Task: estimate the r²SCAN result for C2/m β-Ga2O3 with 2.5% In substitution on the Ga sublattice (9.5×10²⁰ dopants/cm³) (periodic array of neutral dopants, site beside 6 O, at the undoped r2SCAN lattice, site symmetry m) (remark: not checked against measurements).
Answer: average In nearest-neighbor distance 2.132 Å, minimum nearest-neighbour distance of In 2.071 Å, longest In nearest-neighbor bond length 2.191 Å, off-centre displacement of indium 0.04 Å and avg. NN bond length of the replaced host atom (undoped) 1.998 Å

Task: estimate the r²SCAN result for ZnO:In (P6₃mc) with [In] = 5.9×10²⁰ cm⁻³ (1.39% of Zn sites) (neutral dopant in a 3m configuration, repeated periodically, cell clamped at the dopant-free r2SCAN lattice) (remark: not checked against measurements).
Answer: average In nearest-neighbor distance 2.064 Å, minimum nearest-neighbour distance of In 2.061 Å, longest In nearest-neighbor bond length 2.074 Å, off-centre displacement of indium 0.03 Å and avg. NN bond length of the replaced host atom (undoped) 1.973 Å